First-principles data

## beta-SiC, (001) in-plane biaxial strain of +4.5%, no out-of-plane cell relaxation
HSE06@PBE results
computed electronic band gap: 1.9 eV
experiment: unstrained SiC (β (cubic, diamond-type), F-43m): band gap 2.2 eV

## tetragonal Hf1 O6 Sn1 Sr2 (I4/m, #87)
DFT-PBEsol results
computed electronic band gap: 4.5 eV

## tetragonal Au1 Pt1 (P4/mmm, #123), (110) in-plane biaxial strain of -0.5%
DFT-PBE results
computed electronic band gap: 0.0 eV
experiment: unstrained Au0.5Pt0.5 (alloy): band gap 0 eV (metallic, no gap)

## tetragonal Cs1 Re1 S4 (I4₁/amd, #141)
DFT-PBEsol results
computed electronic band gap: 1.1 eV